Rh_6 cluster on the clean NiAl(110) surface, unreacted on the surface by RPBE (remark: the same calculation in r2SCAN+rVV10 missed its lab check; a larger cell may hold a lower, longer shape) => energy of the heaped or upright form less the flat-lying form 0.96 eV
the gas-phase ion-pair formation e⁻ + PdS → Pd⁺ + S⁻ + e⁻ by r²SCAN-D4//ωB97X-D3(BJ) (remark: not checked against measurements; includes a large, rough spin-orbit shift) => thermochemical reaction threshold ΔE(0 K) 9.52 eV
amorphous In-Ga-Zn oxide (In:Ga:Zn = 1:2:1), 18 In atoms, defect-free, quenched sample 1 by r2SCAN (remark: such values missed their lab check, which had only other elements; a learned potential made the glass) => absolute indium-115 quadrupolar coupling C_Q averaged over all indium atoms 195 MHz, mean absolute value of C_Q (e²qQ/h) for ¹¹⁵In in the 10 InO5 polyhedra 216 MHz, mean absolute value of C_Q (e²qQ/h) for ¹¹⁵In in the 8 InO6 polyhedra 168 MHz
an isolated pair of neutral Mo and In atoms, lowest electronic state found, spin-unrestricted by scalar-relativistic r²SCAN => ⟨S²⟩(R = 0.35 Å) 3.77, ⟨S²⟩(R = 0.4 Å) 3.77, ⟨S²⟩(R = 0.45 Å) 3.80, ⟨S²⟩(R = 0.5 Å) 8.92, ⟨S²⟩(R = 0.6 Å) 0.78, ⟨S²⟩(R = 0.7 Å) 0.77
SiF3CH3/RhSi(011) (MnP-type, Si-terminated, axes b < a < c) by detailed balance with unit sticking on optB88-vdW//rev-vdW-DF2 (remark: the same calculation in rev-vdW-DF2 missed its lab check on binding energies) => log10 k_des(200 °C) in s⁻¹ 11.5, log10 k_des(300 °C) in s⁻¹ 12.1, log10 k_des(400 °C) in s⁻¹ 12.5
theta-aluminum(III) oxide, V_Al-V_O complex, charge -2, spin 1/2, on the Al site with 4 O at a mean 1.77 Å and the O site with 3 Al at a mean 1.83 Å, about Cs symmetry, nucleus: Al with 6 O at 1.81 to 2.08 Å, part of the defect, 7.49 Å from the atom with the most spin by PBEsol on HSE06 geometries => ²⁷Al C_Q -11.6 MHz, spin-up minus spin-down electron count in the atom's Voronoi cell 0.000 electrons
gas-phase dissociation Ir(EtCp)(cod)⁺ → Ir(cod) + EtCp⁺, cod: 1,5-cyclooctadiene by ωB97M-V//ωB97X-D3(BJ) (remark: not checked against measurements; a ground state's spin is unsure) => dissociation energy at 0 K 6.48 eV
elemental silicon (Si) [Fd-3m], Cr_i at the core of the undissociated 60° dislocation, Burgers vector 1/2⟨110⟩, line along ⟨110⟩, glide plane (111), core structure: glide set, with a 5/7 ring and its core atoms paired along the line, one defect per 15.4 Å of line by r2SCAN (remark: not checked against measurements) => charge transition level ε(+1/0) in the bulk, relative to the VBM 0.71 eV
dissociative electron attachment to gas-phase TiOBr2 yielding O⁻ and TiBr2 by B2GP-PLYP-D3(BJ)//ωB97X-D3(BJ) (remark: not checked against measurements) => thermochemical reaction threshold ΔE(0 K) 5.47 eV
oxygen in-diffusion at Rh(111), O overlayer of areal density 10.6 nm⁻² (6 atoms per cell), most weakly held atom penetrating from its optimal site no more than 2.15 Å beneath the surface to its optimal site 2.15 to 4.3 Å beneath it, remainder left adsorbed by r²SCAN+rVV10 on rescaled rev-vdW-DF2 geometries (remark: not checked against measurements; the slab may have a lower magnetic state) => overall barrier height excluding zero-point energy 2.11 eV
bare Cu(111) surface, RuO4 adsorbed on a full inhibitor layer of acetylacetone (enol) (bound by Hacac → C5H7O2* + ½ H2; 2.7 per nm²), less one molecule per cell,, lateral cell area: 1.48 nm² by optB88-vdW//r²SCAN+rVV10 (remark: not checked against measurements; the inhibitors move aside, over an unknown barrier) => non-dissociative adsorption energy (negative if bound) -3.13 eV
the aqueous cleavage of the Si-Si bond of SiH-Si across the dimer of a nine-atom cage cut from Si(100) and capped with H (a cluster model of silicon) by OH⁻, 3 further explicit waters, etchant at 1 mol/L, associative path by PBE0-D3(BJ)/SMD//B3LYP-D4 (remark: this method missed its lab check) => G(product complex) − G(separated reactants) at 25 °C -44.6 kJ mol⁻¹